DFT results

Calculations on a substitutional platinum atom ($\mathrm{Pt_{Ge}}$) in diamond-cubic Ge (at the measured lattice, charge -2) with r²SCAN (remark: such values missed their lab check; one k-point can split like atoms by about 0.3 eV) yield an initial-state Ge 2p ΔBE referenced to the defect-free host (1 atom, distance to defect center 4.0 Å, algebraic minimum over 2 nonequivalent sites at that distance) of -0.58 eV, an initial-state Ge 2p core-level binding energy shift relative to the pristine crystal, averaged over 2 atoms at 4.0 Å from the defect center (higher value of 2 inequivalent site types at that distance) of -0.52 eV and a ΔE$_{B}$(Ge 2p) relative to the perfect crystal (initial state, mean of 3 atoms 4.1 Å from the defect centre) of -0.60 eV.